Simulation summary

Sc2Fe3Ru (P63/mmc) | r²SCAN | unscreened Drude plasma frequency ħω_p 2.50 eV | lowest plasmon energy 9.43 eV | plasmonic quality factor −ε1/ε2 at 633 nm 0.14 | solar absorptance αs (opaque) 41 % | daylight transmittance of a 10 nm film 23 % | width of the energy range where the principal components of Re ε differ in sign 0.00 eV
pyroxmangite (manganese metasilicate) (P-1) | r2SCAN+U | magnetization M 0.00 μB per atom
Ag2Sc2PuS6 (C2/m) | r²SCAN | average Bader volume of Ag 19.5 Å³ | average Bader volume of Sc 10.2 Å³ | average Bader volume of Pu 18.1 Å³ | average Bader volume of S 27.6 Å³
LaRh2SbP (P4/nmm) | r²SCAN | ΔEf -1.13 eV per atom